Calculated properties

Compound & Case & Theory & Remark & Result \\
\hline
amorphous In-Ga-Zn-O (In:Ga:Zn = 2:1:1) & O atom (bonded to 3 In and 1 Ga; to 2 In and 1 Ga without the defect; 2.70 Å from the defect) at an O vacancy (charge 0; the missing O was bonded to 3 In and 1 Ga; nearest metals In at 1.5 Å, In at 1.9 Å, Ga at 2.4 Å, In at 2.8 Å and Zn at 3.2 Å) & HSE06 on r2SCAN geometries & such values missed their lab check; a learned potential made the glass; includes a lasting rearrangement of the glass & ¹⁷O quadrupolar coupling constant C_Q 2.72 MHz \\
amorphous In-Zn oxide (In:Zn = 1:2) & O atom (bonded to 3 In and 1 Zn; 2.87 Å from the defect) at an O vacancy holding one H (charge +1; as H on metal; the missing O was bonded to 2 In and 2 Zn; nearest metals Zn at 1.9 Å, In at 2.1 Å, In at 2.3 Å, Zn at 2.9 Å and Zn at 3.5 Å) & r2SCAN & such values missed their lab check; a learned potential made the glass; the sign means little, as η is near 1 & ¹⁷O quadrupolar coupling constant C_Q 2.34 MHz; asymmetry parameter η of the electric field gradient tensor 0.95 \\